Task: estimate the r²SCAN+rVV10 result for BiTeS (C2/m).
Answer: Im ε_inter at ħω = 3 eV 21 and Im ε_inter at ħω = 5 eV 7.2